Compound & System & Theory & Remark & Result \\
\hline
bare TiN(100) slab & reaction [C6H4N3]* + Mo(CO)6 → [C6H4N3]Mo(CO)5* + CO at a full inhibitor layer of benzotriazole (bound by benzotriazole → C6H4N3* + ½ H2; 5.0 per nm²), less one molecule per cell,, 1.78 nm² surface unit cell & rev-vdW-DF2//r2SCAN+rVV10 & not checked against measurements; from a constrained structure, not a true saddle & transition-state energy (relative to the separated reactants) 4.29 eV; activation barrier (from the adsorbed state) 4.61 eV \\
bare W(110) & (cyclopentadienyl)tris(dimethylamido)hafnium adsorbed on a full inhibitor layer of butanethiol (bound by BuSH → C4H9S* + ½ H2; 6.1 per nm²), less one molecule per cell,, 1.48 nm² cell & rev-vdW-DF2//r2SCAN+rVV10 & not checked against measurements; the reference layer relaxed to a lower form & molecular adsorption energy (negative if bound) -0.55 eV \\
HfO2(-111) (monoclinic, hydroxylated, terminal OH 2.3/nm², bridging OH 2.3/nm²) & full inhibitor layer of butanethiol (bound by BuSH + OH* → C4H9S* + H2O), 1.31 nm² surface unit cell, packing density 3.8 molecules/nm² & HSE06-D3(BJ)//r2SCAN+rVV10 & r2SCAN+rVV10 missed its lab check on layers' densities and losses; the full layer is unfavourable at 200 °C and 100 Pa & mean reaction energy per molecule -0.46 eV \\
bare Ru(10-10) slab & MoO2Cl2 adsorbed on a full inhibitor layer of aniline (bound by aniline → C6H6N* + ½ H2; 3.3 per nm²), less one molecule per cell,, 0.92 nm² surface unit cell & rev-vdW-DF2//r2SCAN+rVV10 & not checked against measurements; its electronic state is in doubt; r2SCAN+rVV10's magnetism here may be an artefact & molecular adsorption energy (negative if bound) -2.11 eV \\
amorphous MoO3 surface bearing 4.1 OH groups per square nanometer, a model of the native oxide on Mo metal & reaction Ru(tmm)(CO)3 → Ru(tmm)(CO)2* + CO (Ru(tmm)(CO)3 = tricarbonyl(trimethylenemethane)ruthenium) at a full inhibitor layer of ethanol (bound by EtOH + OH* → C2H5O* + H2O; 3.4 per nm²), in-plane cell area 1.46 nm², pressure of the gas 10 Pa & transition-state theory on optB88-vdW//r2SCAN+rVV10 & not checked against measurements; a structure isn't fully relaxed; from a constrained structure, not a true saddle; one patch of a glass that a learned potential made; with estimated vibrations & log10 of the net rate per site in s⁻¹, ignoring competing reactions (150 °C) -9.7; log10 of the net rate per site in s⁻¹, ignoring competing reactions (250 °C) -7.8; log10 of the net rate per site in s⁻¹, ignoring competing reactions (350 °C) -6.5 \\
amorphous SiO2 surface with an OH density of 4.1 nm⁻² & reaction O-[C3H9Si]* + Co(iPr-amd)2 → O-Co(iPr-amd)* + [C3H9Si]iPr-amd (Co(iPr-amd)2 = bis(N,N'-diisopropylacetamidinato)cobalt) at a full inhibitor layer of (dimethylamino)trimethylsilane (bound by SiMe3(NMe2) + H* → SiC3H9* + C2H7N; 2.8 per nm²), 1.45 nm² surface unit cell & rev-vdW-DF2//r2SCAN+rVV10 & not checked against measurements; its electronic state is in doubt; one patch of a glass that a learned potential made; the slab has a lower form & reaction energy (from the separated reactants to the separated products) 1.24 eV \\
bare Cu(111) slab & reaction Co(iPr-amd)2 → C16H33CoN4* + H* (by C-H scission; Co(iPr-amd)2 = bis(N,N'-diisopropylacetamidinato)cobalt), 1.48 nm² surface unit cell & optB88-vdW//r2SCAN+rVV10 & r2SCAN+rVV10 missed its lab check on barriers & transition-state energy (relative to the separated reactants) -0.97 eV \\